First-principles data

amorphous Al0.8P0.2O1.7 on a GaN substrate was studied in DFT (r2SCAN) (remark: a learned potential made the glass), where its density of the dielectric equals 2.44 g cm⁻³ and its gate dielectric optical permittivity ε_opt equals 2.30.
a film of NaCl(100) (Fm-3m) on BaTiO3(100) (Amm2) was studied in r2SCAN+rVV10 with HSE06 band edges, where its valence band discontinuity ΔE_v (positive if higher in the film) equals -0.122 eV and its conduction band discontinuity ΔE_c (positive if higher in the film) equals 3.05 eV.
Within r2SCAN+rVV10, SnO2(101) (P42/mnm) covered by Ti2O(10-10) (P-3m1) is found to have a shortest interatomic distance across the interface of 1.96 Å and a dipole-induced potential shift at the interface of -1.59 eV.
Within r2SCAN+rVV10, Fm-3m SrSe(100) on Aea2 Si2CN4(100) is found to have an interfacial work of separation of 1.01 J/m^2, a shortest interatomic distance across the interface of 2.35 Å and a dipole-induced potential shift at the interface of -1.88 eV.
a film of AgBr(100) (Fm-3m) on UO3(100) (Pm-3m) was studied in r2SCAN+rVV10 with HSE06 band edges, where its valence band discontinuity ΔE_v (positive if higher in the film) equals 1.06 eV and its conduction band discontinuity ΔE_c (positive if higher in the film) equals 0.670 eV.
the Pd3B(001) (Pnma)/AlGaN2(100) (Pmc21) [wurtzite (11-20)] contact, lattice match 3 was studied in r2SCAN+rVV10 with HSE06 band edges (remark: this method failed a lab check: a barrier's change between two metals on one substrate), where its n-type Schottky barrier equals 2.14 eV and its p-type Schottky barrier equals 2.25 eV.
Within r2SCAN+rVV10, BeTe(100) (F-43m) covered by CaAl4O7(100) (C2/c) is found to have an interfacial work of separation of 1.15 J/m^2, a shortest interatomic distance across the interface of 1.49 Å and a dipole-induced potential shift at the interface of -2.35 eV.
Within G0W0 from r2SCAN (with r2SCAN's spin-orbit coupling added), mullite-type Ga4Bi2O9 is found to have a calculated G0W0+SOC direct band gap of 4.68 eV and a calculated energy difference between the lowest direct and fundamental quasiparticle gaps (G₀W₀ including spin–orbit coupling) of 0.02 eV.
Within r2SCAN+rVV10, Fm-3m ZrN(100) on Pm-3m LaSn3(100), fit 3 is found to have an interfacial work of separation of 1.61 J/m^2, a shortest interatomic distance across the interface of 3.09 Å and a V_CPD of -2.35 eV.
AlAs(111)B (F-43m) covered by CaF2(111) (Fm-3m), lattice match 3 was studied in r2SCAN+rVV10, where its interfacial work of separation equals 0.822 J/m^2, its shortest interatomic distance across the interface equals 1.81 Å and its dipole-induced potential shift at the interface equals -2.16 eV.
the Au(100) (Fm-3m)/SnF4(001) (I4/mmm) contact was studied in r2SCAN+rVV10 with HSE06 band edges (remark: this method failed a lab check: a barrier's change between two metals on one substrate), where its n-type Schottky barrier equals 0.0428 eV and its p-type Schottky barrier equals 5.50 eV.
Within r2SCAN+rVV10, CdO(100) (Fm-3m) covered by TiAl3(112) (I4/mmm), lattice match 2 (remark: this method failed a lab check: work of separation) is found to have an interfacial work of separation of 2.61 J/m^2.
Fm-3m LiCl(100) on Fm-3m SrO(100), fit 2 was studied in r2SCAN+rVV10 with HSE06 band edges, where its valence band discontinuity ΔE_v (positive if higher in the film) equals -2.04 eV and its conduction band discontinuity ΔE_c (positive if higher in the film) equals 1.08 eV.
Within DFT (r2SCAN), Os3V3TiC2 [P63mc] is found to have a volume of 12.0 Å³/atom.
a film of Na3AgO2(110) (Ibam) on Ga2O3(100) (C2/m) was studied in r2SCAN+rVV10 with HSE06 band edges, where its valence band discontinuity ΔE_v (positive if higher in the film) equals 2.51 eV and its conduction band discontinuity ΔE_c (positive if higher in the film) equals 0.640 eV.
Within r2SCAN+rVV10 with HSE06 band edges, P-3m1 HfTe2(0001) on R-3c Ga2O3(0001) (remark: this method failed a lab check: a barrier's change between two metals on one substrate) is found to have an n-type Schottky barrier of 2.23 eV and a p-type Schottky barrier of 2.40 eV.